Calculated properties

Formula  Space group  System  Theory  Remark  Specific surface energy [J/m2]
InAlS2(100) surface  I4/mcm, No. 140  7.8 Å film  SCAN+rVV10  doubtful: it includes the strain energy of another functional's geometry  0.2
Y6Rh5Pd(010) surface  Cmmm, No. 65  14.4 Å film  HSE06  doubtful: it includes the strain energy of another functional's geometry  1.3